First-principles data

Ag2La2O2SeS in P4mm, no. 99, mobile electrons; HSE06 + spin-orbit coupling; thermoelectric power (TEP) at room temperature with doping of 1e+18 per cubic centimetre -352 uV/K; thermoelectric power (TEP) at room temperature with doping of 1e+19 per cubic centimetre -167 uV/K; thermoelectric power (TEP) at room temperature with doping of 1e+20 per cubic centimetre -49 uV/K
strontium diselenite in P-1, no. 2, p-type carriers; r2SCAN + spin-orbit coupling (remark: The holes are so heavy that they may hop rather than move in bands, which the calculation assumes); thermoelectric power (TEP) at room temperature with doping of 1e+18 per cubic centimetre 676 uV/K; thermoelectric power (TEP) at room temperature with doping of 1e+19 per cubic centimetre 477 uV/K; thermoelectric power (TEP) at room temperature with doping of 1e+20 per cubic centimetre 280 uV/K; thermoelectric power (TEP) at room temperature with doping of 1e+21 per cubic centimetre 90 uV/K
lithium arsenide in P6_3/mmc, no. 194, p-type carriers; HSE06 + spin-orbit coupling; thermoelectric power (TEP) at room temperature with doping of 1e+18 per cubic centimetre 442 uV/K; thermoelectric power (TEP) at room temperature with doping of 1e+19 per cubic centimetre 252 uV/K; thermoelectric power (TEP) at room temperature with doping of 1e+20 per cubic centimetre 109 uV/K; thermoelectric power (TEP) at room temperature with doping of 1e+21 per cubic centimetre 44 uV/K
SrC2O4·H2O in P-1, no. 2, mobile electrons; r2SCAN + spin-orbit coupling; thermoelectric power (TEP) at room temperature with doping of 1e+18 per cubic centimetre -684 uV/K; thermoelectric power (TEP) at room temperature with doping of 1e+19 per cubic centimetre -486 uV/K; thermoelectric power (TEP) at room temperature with doping of 1e+20 per cubic centimetre -290 uV/K; thermoelectric power (TEP) at room temperature with doping of 1e+21 per cubic centimetre -112 uV/K
RhTeCl in C2/m, no. 12, mobile electrons; HSE06 + spin-orbit coupling; thermoelectric power (TEP) at room temperature with doping of 1e+18 per cubic centimetre -580 uV/K; thermoelectric power (TEP) at room temperature with doping of 1e+19 per cubic centimetre -383 uV/K; thermoelectric power (TEP) at room temperature with doping of 1e+20 per cubic centimetre -201 uV/K; thermoelectric power (TEP) at room temperature with doping of 1e+21 per cubic centimetre -79 uV/K
BiTeO4 in Cc, no. 9, mobile electrons; HSE06 + spin-orbit coupling; thermoelectric power (TEP) at room temperature with doping of 1e+18 per cubic centimetre -517 uV/K; thermoelectric power (TEP) at room temperature with doping of 1e+19 per cubic centimetre -323 uV/K; thermoelectric power (TEP) at room temperature with doping of 1e+20 per cubic centimetre -164 uV/K; thermoelectric power (TEP) at room temperature with doping of 1e+21 per cubic centimetre -75 uV/K
Ag2CaSiTe4 in I-42m, no. 121, p-type carriers; r2SCAN + spin-orbit coupling; thermoelectric power (TEP) at room temperature with doping of 1e+18 per cubic centimetre 492 uV/K; thermoelectric power (TEP) at room temperature with doping of 1e+19 per cubic centimetre 297 uV/K; thermoelectric power (TEP) at room temperature with doping of 1e+20 per cubic centimetre 133 uV/K; thermoelectric power (TEP) at room temperature with doping of 1e+21 per cubic centimetre 52 uV/K
ordered Mg0.5Cd0.5Se in Pmc2_1, no. 26, mobile electrons; r2SCAN + spin-orbit coupling; thermoelectric power (TEP) at room temperature with doping of 1e+18 per cubic centimetre -272 uV/K; thermoelectric power (TEP) at room temperature with doping of 1e+19 per cubic centimetre -106 uV/K; thermoelectric power (TEP) at room temperature with doping of 1e+20 per cubic centimetre -28 uV/K
NbBa2N3 in C2/c, no. 15, mobile electrons; r2SCAN + spin-orbit coupling; thermoelectric power (TEP) at room temperature with doping of 1e+18 per cubic centimetre -520 uV/K; thermoelectric power (TEP) at room temperature with doping of 1e+19 per cubic centimetre -324 uV/K; thermoelectric power (TEP) at room temperature with doping of 1e+20 per cubic centimetre -141 uV/K; thermoelectric power (TEP) at room temperature with doping of 1e+21 per cubic centimetre -37 uV/K
NiTa2Se7 in C2/m, no. 12, p-type carriers; r2SCAN + spin-orbit coupling (remark: The undoped crystal's own electrons and holes change the coefficient by 10 μV/K or more up to 10²⁰ per cm³ at 300 K, up to 10²¹ at 600 K and up to 10²¹ at 900 K, and the second set's often at heavier doping and lower temperature too. Those values, of which some even have their sign reversed, hang on the overlap, and on giving electrons and holes the same relaxation time. r2SCAN can close a real gap. HSE06 gives these bands no gap); thermoelectric power (TEP) at room temperature with doping of 1e+18 per cubic centimetre -6 uV/K; thermoelectric power (TEP) at room temperature with doping of 1e+19 per cubic centimetre -6 uV/K; thermoelectric power (TEP) at room temperature with doping of 1e+20 per cubic centimetre -5 uV/K; thermoelectric power (TEP) at room temperature with doping of 1e+21 per cubic centimetre 28 uV/K
CaBi6O20P4 in P-1, no. 2, p-type carriers; r2SCAN + spin-orbit coupling; thermoelectric power (TEP) at room temperature with doping of 1e+18 per cubic centimetre 716 uV/K; thermoelectric power (TEP) at room temperature with doping of 1e+19 per cubic centimetre 518 uV/K; thermoelectric power (TEP) at room temperature with doping of 1e+20 per cubic centimetre 319 uV/K; thermoelectric power (TEP) at room temperature with doping of 1e+21 per cubic centimetre 121 uV/K
BaMgSe2 in Cmcm, holes; r2SCAN + spin-orbit coupling; thermoelectric power (TEP) at room temperature with doping of 1e+18 per cubic centimetre 518 uV/K; thermoelectric power (TEP) at room temperature with doping of 1e+19 per cubic centimetre 323 uV/K; thermoelectric power (TEP) at room temperature with doping of 1e+20 per cubic centimetre 150 uV/K; thermoelectric power (TEP) at room temperature with doping of 1e+21 per cubic centimetre 48 uV/K
Ag2Ti4O9 in C2/m, holes; r2SCAN + spin-orbit coupling; thermoelectric power (TEP) at room temperature with doping of 1e+18 per cubic centimetre 704 uV/K; thermoelectric power (TEP) at room temperature with doping of 1e+19 per cubic centimetre 506 uV/K; thermoelectric power (TEP) at room temperature with doping of 1e+20 per cubic centimetre 307 uV/K; thermoelectric power (TEP) at room temperature with doping of 1e+21 per cubic centimetre 105 uV/K
ε-molybdenum trioxide, p-type carriers; HSE06 + spin-orbit coupling; thermoelectric power (TEP) at room temperature with doping of 1e+18 per cubic centimetre 678 uV/K; thermoelectric power (TEP) at room temperature with doping of 1e+19 per cubic centimetre 479 uV/K; thermoelectric power (TEP) at room temperature with doping of 1e+20 per cubic centimetre 281 uV/K; thermoelectric power (TEP) at room temperature with doping of 1e+21 per cubic centimetre 92 uV/K
Bi14O36Se5 in C2, no. 5, mobile electrons; HSE06; thermoelectric power (TEP) at room temperature with doping of 1e+18 per cubic centimetre -484 uV/K; thermoelectric power (TEP) at room temperature with doping of 1e+19 per cubic centimetre -288 uV/K; thermoelectric power (TEP) at room temperature with doping of 1e+20 per cubic centimetre -113 uV/K; thermoelectric power (TEP) at room temperature with doping of 1e+21 per cubic centimetre -14 uV/K
HgTl2SiSe4 in I-42m, no. 121, p-type carriers; r2SCAN + spin-orbit coupling (remark: The undoped crystal's own electrons and holes change the coefficient by 10 μV/K or more up to 10¹⁸ per cm³ at 900 K, and the second set's often at heavier doping and lower temperature too. Those values hang on the gap, and on giving electrons and holes the same relaxation time. r2SCAN usually makes a gap too narrow. HSE06 gives these bands a gap of 1.10 eV); thermoelectric power (TEP) at room temperature with doping of 1e+18 per cubic centimetre 503 uV/K; thermoelectric power (TEP) at room temperature with doping of 1e+19 per cubic centimetre 306 uV/K; thermoelectric power (TEP) at room temperature with doping of 1e+20 per cubic centimetre 122 uV/K; thermoelectric power (TEP) at room temperature with doping of 1e+21 per cubic centimetre 33 uV/K